Relaxed structures from a DFT study of N on As's site at the As core of the perfect 60° dislocation in GaAs (F-43m)

They can include metastable forms and reference structures, such as a clean host or a free molecule. Learned potentials proposed many of the starting structures, and made any amorphous part.

The defect in the dipole's cell (As287Ga288N), relaxed in r2SCAN:
576
Lattice="18.9511 -19.7375 -0.8986 22.6495 19.7375 0.508 0 0 16.0337" pbc="T T T"
As 24.822 -0.431 -0.23
As 23.013 -3.71 0.01
Ga 18.324 -2.882 -0.005
Ga 25.319 -2.87 0.013
Ga 23.181 -6.175 0.14
As 16.084 -3.754 0.082
As 20.646 -16.865 0.211
Ga 23.03 -16.042 0.208
As 23.194 -13.573 0.238
As 25.609 -10.28 0.23
Ga 20.931 -9.461 0.223
As 20.875 -6.998 0.162
As 27.96 -6.921 0.206
Ga 16.264 -6.194 0.222
As 30.34 -3.432 0.189
Ga 16.124 -16.034 0.271
As 16.276 -13.58 0.33
Ga 25.556 -12.773 0.251
Ga 18.582 -12.744 0.268
As 18.624 -10.288 0.269
Ga 27.955 -9.442 0.27
Ga 30.302 -5.99 0.272
As 11.067 -0.679 0.331
Ga 14.069 -9.478 0.39
As 14.008 -7.057 0.392
Ga 11.562 -3.045 0.376
As 11.783 -10.281 0.514
Ga 32.884 -2.732 0.495
Ga 9.465 -6.38 0.635
Ga 5.348 -3.024 0.558
As 7.128 -6.959 0.685
As 9.374 -4 0.716
As 40.431 -0.435 0.665
As 33.504 -0.308 0.739
Ga 35.917 0.45 0.696
As 36.46 2.873 0.841
As 5.742 -0.546 1.018
Ga 8.126 0.331 1.047
Ga 1.204 0.437 1.042
Ga 32.134 3.985 1.011
Ga 34.443 7.052 0.963
As 8.828 2.736 1.131
As 29.901 3.119 1.147
As 32.127 6.376 1.063
Ga 29.787 10.349 1.132
As 11.317 5.999 1.248
Ga 27.562 7.09 1.24
Ga 11.359 3.447 1.262
Ga 13.653 6.922 1.325
As 13.66 9.445 1.274
As 27.52 9.512 1.262
Ga 16.004 10.274 1.349
Ga 22.98 10.284 1.35
Ga 25.338 13.587 1.327
Ga 25.444 3.75 1.412
As 18.406 6.152 1.406
As 25.315 6.198 1.353
Ga 20.712 6.984 1.402
As 20.675 9.446 1.375
As 23.036 12.738 1.379
As 16.068 12.764 1.355
Ga 18.43 13.56 1.399
As 25.606 16.023 1.356
As 14.416 -0.547 1.526
As 16.248 2.831 1.459
As 23.21 2.864 1.503
Ga 18.551 3.684 1.489
As 18.634 16.024 1.461
Ga 21.011 16.865 1.469
As 21.36 -0.441 1.746
Ga 16.652 0.379 1.655
Ga 23.616 0.423 1.73
As 28.275 -0.353 1.773
As 19.511 -3.721 2.021
Ga 21.787 -2.884 1.983
As 26.604 -3.656 2.062
Ga 14.881 -2.935 2.053
Ga 28.951 -2.768 2.121
Ga 30.268 0.912 2.073
Ga 19.539 -16.028 2.224
Ga 22.044 -12.747 2.243
As 22.096 -10.279 2.231
Ga 24.425 -9.459 2.225
As 17.418 -7.015 2.227
As 24.39 -6.981 2.161
Ga 19.698 -6.177 2.159
Ga 26.717 -6.138 2.186
As 17.2 -16.881 2.263
As 19.711 -13.57 2.265
Ga 15.181 -12.727 2.35
As 29.12 -10.321 2.293
Ga 17.484 -9.462 2.278
As 31.48 -6.885 2.307
As 15.198 -10.293 2.379
Ga 12.862 -6.261 2.412
As 12.687 -3.852 2.374
Ga 10.631 -9.516 2.541
Ga 33.859 -6.118 2.455
As 34.024 -3.631 2.507
As 10.609 -7.12 2.607
Ga 36.465 -2.859 2.572
As 36.975 -0.427 2.689
Ga 39.359 0.423 2.679
Ga 6.086 -6.198 2.762
As 6.148 -3.773 2.752
Ga 8.448 -3.107 2.801
Ga 32.572 0.741 2.788
Ga 35.462 3.796 2.866
As 35.537 6.218 2.947
As 2.286 -0.424 3.034
Ga 4.674 0.355 3.034
As 33.169 3.099 2.984
As 9.047 -0.734 3.073
As 5.219 2.805 3.083
Ga 7.656 3.604 3.13
Ga 30.983 7.156 3.078
As 30.943 9.566 3.123
Ga 28.758 3.916 3.166
As 7.762 6.1 3.159
As 28.715 6.325 3.227
Ga 10.14 6.885 3.232
As 12.668 2.704 3.306
As 24.114 9.459 3.349
Ga 12.49 10.319 3.258
Ga 26.392 10.317 3.283
As 26.432 12.749 3.323
Ga 13.141 0.232 3.423
As 26.597 2.92 3.422
Ga 14.987 3.636 3.421
As 14.88 6.123 3.353
As 21.882 6.16 3.412
Ga 17.208 6.968 3.397
Ga 24.16 7.01 3.362
As 17.185 9.447 3.361
Ga 19.515 10.267 3.38
As 19.584 12.734 3.397
Ga 21.916 13.568 3.392
As 22.159 16.023 3.436
Ga 24.521 16.881 3.396
As 19.762 2.856 3.519
Ga 22.036 3.704 3.492
As 17.885 -0.449 3.709
Ga 20.147 0.407 3.706
Ga 27.041 0.502 3.723
As 24.821 -0.432 3.778
As 23.009 -3.712 4.019
Ga 18.311 -2.885 3.996
Ga 25.317 -2.871 4.021
Ga 23.18 -6.177 4.149
As 16.068 -3.755 4.078
As 20.653 -16.874 4.215
Ga 23.041 -16.068 4.201
As 23.199 -13.592 4.238
As 25.61 -10.284 4.238
Ga 20.931 -9.465 4.235
As 20.874 -7.001 4.172
As 27.961 -6.922 4.214
Ga 16.261 -6.194 4.229
As 30.343 -3.432 4.198
Ga 16.124 -16.035 4.282
As 16.274 -13.58 4.341
Ga 25.557 -12.779 4.258
Ga 18.582 -12.746 4.278
As 18.623 -10.29 4.279
Ga 27.955 -9.444 4.278
Ga 30.303 -5.99 4.281
Ga 14.062 -9.475 4.396
As 14.004 -7.052 4.4
Ga 11.628 -3.016 4.426
As 11.129 -0.64 4.384
As 11.778 -10.283 4.522
Ga 32.889 -2.73 4.507
Ga 9.47 -6.367 4.638
As 7.158 -7.043 4.744
As 40.443 -0.437 4.669
As 33.506 -0.305 4.75
Ga 35.92 0.451 4.706
As 9.457 -3.986 4.764
Ga 5.177 -2.87 4.841
As 36.459 2.875 4.852
Ga 32.129 3.993 5.014
Ga 34.439 7.05 4.972
As 5.723 -0.461 5.072
Ga 8.146 0.321 5.061
Ga 1.215 0.429 5.052
As 8.827 2.736 5.142
As 32.119 6.385 5.062
As 29.898 3.12 5.153
Ga 29.809 10.29 5.175
Ga 11.358 3.449 5.271
As 11.318 6.001 5.257
Ga 13.654 6.924 5.334
Ga 27.558 7.081 5.251
As 13.662 9.447 5.283
As 27.52 9.5 5.269
Ga 25.339 13.581 5.346
Ga 25.442 3.744 5.421
As 18.405 6.152 5.415
As 25.311 6.189 5.363
Ga 20.711 6.983 5.412
As 20.671 9.444 5.386
Ga 16.007 10.275 5.356
Ga 22.974 10.281 5.361
As 23.033 12.737 5.389
As 16.073 12.765 5.362
Ga 18.437 13.56 5.404
As 25.517 16.03 5.422
As 14.441 -0.544 5.547
As 16.251 2.834 5.468
As 23.207 2.859 5.511
Ga 18.553 3.686 5.498
As 18.655 16.024 5.46
Ga 21.043 16.861 5.458
Ga 16.67 0.384 5.67
Ga 23.613 0.419 5.737
As 21.356 -0.443 5.753
As 28.275 -0.354 5.78
As 19.5 -3.721 6.027
Ga 21.78 -2.886 5.99
As 26.603 -3.658 6.069
Ga 14.921 -2.931 6.078
Ga 28.95 -2.769 6.128
Ga 30.267 0.914 6.081
Ga 19.548 -16.037 6.232
As 22.1 -10.294 6.238
Ga 24.426 -9.464 6.233
As 17.414 -7.013 6.236
As 24.389 -6.985 6.169
Ga 19.694 -6.176 6.166
Ga 26.716 -6.14 6.193
As 17.207 -16.887 6.27
As 19.715 -13.577 6.272
Ga 22.052 -12.768 6.251
As 29.122 -10.319 6.302
Ga 17.479 -9.46 6.286
As 31.483 -6.883 6.316
Ga 15.176 -12.722 6.358
As 15.191 -10.287 6.388
Ga 12.866 -6.258 6.425
As 12.736 -3.847 6.412
Ga 33.864 -6.116 6.462
As 34.039 -3.631 6.514
Ga 10.635 -9.515 6.553
As 10.611 -7.118 6.613
Ga 36.49 -2.861 6.579
As 36.984 -0.427 6.696
Ga 39.37 0.415 6.688
Ga 6.073 -6.201 6.772
Ga 8.449 -3.092 6.809
Ga 32.572 0.75 6.796
As 6.15 -3.773 6.864
Ga 35.458 3.799 6.875
As 33.162 3.112 6.992
As 35.533 6.221 6.957
As 9.048 -0.728 7.096
As 2.283 -0.424 7.055
Ga 4.662 0.41 7.082
As 5.215 2.839 7.115
Ga 7.66 3.609 7.144
Ga 30.992 7.128 7.101
Ga 28.757 3.912 7.177
As 7.764 6.103 7.169
As 28.715 6.319 7.238
Ga 10.142 6.887 7.241
As 30.959 9.528 7.159
As 12.668 2.705 7.314
Ga 12.492 10.321 7.266
Ga 26.394 10.308 7.29
As 26.428 12.741 7.34
Ga 13.141 0.234 7.429
As 26.595 2.916 7.431
Ga 14.987 3.636 7.43
As 14.88 6.123 7.362
As 21.881 6.159 7.421
Ga 17.207 6.968 7.406
Ga 24.159 7.008 7.371
As 17.182 9.446 7.37
As 24.113 9.457 7.358
Ga 19.512 10.266 7.39
As 19.58 12.731 7.408
Ga 21.912 13.563 7.405
Ga 24.453 16.884 7.449
As 19.763 2.856 7.528
Ga 22.037 3.703 7.501
As 22.119 16.02 7.469
As 17.894 -0.448 7.723
Ga 20.154 0.408 7.718
Ga 27.04 0.499 7.731
As 24.82 -0.434 7.786
As 23.009 -3.712 8.024
Ga 18.32 -2.884 8.015
Ga 25.316 -2.872 8.027
As 16.079 -3.753 8.11
As 20.653 -16.875 8.233
Ga 23.043 -16.074 8.242
As 25.61 -10.287 8.248
Ga 20.931 -9.465 8.236
As 20.874 -7.001 8.176
As 27.96 -6.922 8.222
Ga 16.262 -6.193 8.242
Ga 23.179 -6.177 8.155
As 30.343 -3.431 8.203
Ga 16.125 -16.036 8.284
As 16.275 -13.581 8.343
As 23.2 -13.596 8.262
Ga 25.558 -12.782 8.271
Ga 18.582 -12.747 8.282
As 18.623 -10.29 8.282
Ga 27.955 -9.444 8.287
Ga 30.303 -5.99 8.288
Ga 14.062 -9.469 8.411
As 14.003 -7.046 8.417
Ga 11.633 -3.015 8.445
As 11.134 -0.639 8.399
As 11.777 -10.276 8.539
Ga 32.89 -2.73 8.507
Ga 9.471 -6.366 8.644
As 40.444 -0.438 8.687
Ga 35.921 0.45 8.71
As 7.158 -7.04 8.753
As 9.459 -3.985 8.77
As 33.507 -0.305 8.752
Ga 5.179 -2.872 8.942
As 36.46 2.874 8.855
Ga 32.13 3.994 9.035
Ga 34.438 7.056 8.985
As 5.724 -0.461 9.094
Ga 8.144 0.327 9.082
Ga 1.218 0.427 9.072
As 32.12 6.385 9.092
As 8.828 2.739 9.157
As 29.898 3.123 9.166
Ga 29.81 10.292 9.19
Ga 11.36 3.449 9.282
As 11.318 6.001 9.266
Ga 13.654 6.925 9.343
Ga 27.559 7.082 9.261
As 13.662 9.448 9.292
As 27.521 9.501 9.279
Ga 25.443 3.745 9.43
As 18.405 6.152 9.424
As 25.312 6.19 9.371
Ga 20.711 6.982 9.421
As 20.671 9.444 9.394
Ga 16.007 10.276 9.367
Ga 22.975 10.281 9.37
As 23.034 12.736 9.401
As 16.073 12.766 9.372
Ga 18.437 13.561 9.417
Ga 25.34 13.581 9.366
As 25.518 16.03 9.444
As 16.251 2.833 9.477
As 23.209 2.86 9.521
Ga 18.553 3.685 9.507
As 18.656 16.024 9.484
Ga 21.045 16.861 9.502
As 14.44 -0.545 9.554
Ga 16.671 0.383 9.68
Ga 23.616 0.42 9.747
As 21.36 -0.443 9.764
As 28.275 -0.352 9.789
As 19.514 -3.722 10.038
Ga 21.79 -2.885 9.999
As 26.604 -3.656 10.077
Ga 14.899 -2.93 10.101
Ga 28.951 -2.767 10.135
Ga 30.268 0.915 10.087
Ga 19.54 -16.029 10.241
As 22.096 -10.28 10.244
Ga 24.425 -9.459 10.24
As 17.419 -7.016 10.244
As 24.39 -6.981 10.176
Ga 19.699 -6.178 10.173
Ga 26.717 -6.138 10.201
As 17.201 -16.882 10.277
As 19.712 -13.57 10.28
Ga 22.045 -12.749 10.257
As 29.12 -10.322 10.31
Ga 17.484 -9.462 10.292
As 31.48 -6.885 10.324
Ga 15.181 -12.728 10.363
As 15.199 -10.293 10.393
Ga 12.86 -6.244 10.441
Ga 33.859 -6.117 10.47
As 12.702 -3.831 10.458
As 34.024 -3.63 10.52
Ga 10.63 -9.504 10.568
As 10.606 -7.106 10.628
Ga 36.466 -2.859 10.585
As 36.976 -0.427 10.704
Ga 39.36 0.422 10.696
Ga 6.087 -6.191 10.786
Ga 8.447 -3.107 10.818
Ga 32.572 0.741 10.801
Ga 35.462 3.796 10.881
As 6.147 -3.771 10.975
As 33.169 3.098 11
As 35.538 6.218 10.963
As 9.038 -0.734 11.106
As 2.288 -0.425 11.078
Ga 4.68 0.344 11.134
Ga 30.985 7.157 11.124
As 5.22 2.795 11.151
Ga 7.658 3.596 11.164
Ga 28.758 3.919 11.188
As 7.763 6.094 11.182
As 30.947 9.566 11.195
As 12.668 2.703 11.324
As 28.716 6.327 11.25
Ga 10.14 6.883 11.251
Ga 12.489 10.319 11.275
Ga 26.394 10.318 11.298
Ga 13.138 0.229 11.433
As 26.597 2.922 11.442
Ga 14.987 3.635 11.438
As 14.881 6.123 11.37
As 21.883 6.161 11.43
Ga 17.208 6.968 11.415
Ga 24.161 7.011 11.379
As 17.185 9.447 11.38
As 24.115 9.46 11.367
Ga 19.516 10.267 11.4
As 19.585 12.734 11.419
As 26.435 12.749 11.355
Ga 21.918 13.568 11.418
As 19.764 2.857 11.536
Ga 22.038 3.705 11.509
As 22.162 16.022 11.502
Ga 24.524 16.879 11.501
As 17.893 -0.449 11.733
Ga 20.154 0.409 11.727
Ga 27.042 0.504 11.741
As 24.823 -0.431 11.795
As 23.013 -3.71 12.035
Ga 18.328 -2.884 12.019
Ga 25.32 -2.869 12.037
As 16.09 -3.758 12.109
As 20.647 -16.866 12.238
Ga 23.03 -16.045 12.233
Ga 20.931 -9.461 12.247
As 20.875 -6.998 12.187
As 27.96 -6.921 12.23
Ga 16.266 -6.197 12.249
Ga 23.181 -6.175 12.165
As 30.34 -3.432 12.213
Ga 16.124 -16.034 12.295
As 23.194 -13.575 12.26
Ga 25.556 -12.774 12.275
Ga 18.582 -12.744 12.292
As 18.625 -10.288 12.292
As 25.609 -10.281 12.255
Ga 27.955 -9.442 12.295
Ga 30.302 -5.99 12.296
As 16.276 -13.58 12.354
Ga 14.069 -9.479 12.412
As 14.009 -7.058 12.416
As 11.12 -0.612 12.414
As 11.783 -10.282 12.541
Ga 11.572 -2.994 12.501
Ga 32.884 -2.731 12.519
Ga 9.455 -6.343 12.651
As 40.433 -0.435 12.691
Ga 35.917 0.45 12.719
As 7.129 -6.95 12.821
As 9.374 -3.965 12.84
As 33.504 -0.308 12.763
As 36.46 2.873 12.865
Ga 32.134 3.984 13.036
Ga 34.443 7.051 12.99
Ga 8.141 0.307 13.105
Ga 1.205 0.437 13.082
As 32.127 6.374 13.091
Ga 5.341 -3.013 13.222
As 5.747 -0.539 13.162
As 8.83 2.723 13.172
As 29.901 3.119 13.172
Ga 29.794 10.358 13.232
Ga 11.357 3.442 13.292
As 11.317 5.997 13.275
Ga 27.563 7.094 13.272
As 13.66 9.445 13.3
As 27.525 9.517 13.288
Ga 25.445 3.752 13.44
As 18.407 6.153 13.433
As 25.317 6.2 13.381
Ga 13.652 6.921 13.351
Ga 20.713 6.985 13.43
As 20.675 9.446 13.405
Ga 16.004 10.274 13.374
Ga 22.981 10.284 13.381
As 23.037 12.737 13.413
As 16.068 12.764 13.379
Ga 18.43 13.56 13.423
Ga 25.339 13.584 13.384
As 16.251 2.832 13.485
As 23.211 2.865 13.529
Ga 18.553 3.686 13.516
As 18.635 16.024 13.483
As 25.602 16.02 13.51
Ga 21.013 16.864 13.49
As 14.435 -0.546 13.562
Ga 16.666 0.382 13.688
As 21.361 -0.44 13.773
As 28.275 -0.353 13.798
Ga 23.618 0.424 13.756
As 19.513 -3.719 14.048
Ga 21.79 -2.883 14.009
As 26.604 -3.656 14.087
Ga 14.916 -2.929 14.091
Ga 28.95 -2.768 14.145
Ga 30.268 0.912 14.098
Ga 19.538 -16.025 14.249
Ga 24.425 -9.459 14.249
As 24.39 -6.981 14.185
Ga 19.699 -6.175 14.183
Ga 26.717 -6.138 14.21
As 17.201 -16.882 14.286
As 19.711 -13.568 14.289
Ga 22.045 -12.747 14.266
As 22.096 -10.279 14.254
As 29.12 -10.32 14.318
Ga 17.485 -9.462 14.303
As 17.42 -7.015 14.253
As 31.479 -6.884 14.332
Ga 15.182 -12.726 14.373
As 15.199 -10.292 14.402
Ga 12.863 -6.274 14.437
As 12.735 -3.863 14.425
Ga 33.858 -6.118 14.479
As 34.023 -3.631 14.53
Ga 10.639 -9.508 14.567
As 10.602 -7.113 14.624
Ga 36.465 -2.859 14.595
As 36.973 -0.427 14.713
Ga 39.356 0.423 14.704
Ga 6.094 -5.821 14.811
Ga 32.572 0.741 14.812
N 6.187 -3.781 14.878
Ga 8.124 -3.213 14.858
Ga 35.462 3.796 14.89
As 33.169 3.099 15.009
As 35.539 6.218 14.972
As 8.942 -0.822 15.115
As 2.279 -0.425 15.073
Ga 4.664 0.423 15.109
As 5.208 2.85 15.134
Ga 30.991 7.135 15.117
Ga 7.656 3.613 15.161
Ga 28.759 3.914 15.194
As 7.762 6.106 15.185
As 30.962 9.539 15.176
As 12.662 2.692 15.332
As 28.717 6.321 15.255
Ga 10.141 6.887 15.257
Ga 12.489 10.32 15.283
Ga 26.439 10.372 15.308
Ga 13.099 0.212 15.431
As 26.597 2.919 15.449
Ga 14.983 3.627 15.446
As 14.877 6.116 15.378
As 21.896 6.176 15.438
Ga 17.205 6.964 15.422
Ga 24.176 7.038 15.387
As 17.181 9.444 15.387
As 24.148 9.496 15.375
Ga 19.51 10.264 15.407
As 19.575 12.73 15.425
As 26.507 12.831 15.359
Ga 21.905 13.564 15.422
As 19.769 2.864 15.545
Ga 22.043 3.715 15.517
As 22.104 16.021 15.487
Ga 24.437 16.875 15.466
As 17.894 -0.446 15.739
Ga 20.155 0.414 15.735
Ga 27.042 0.502 15.749
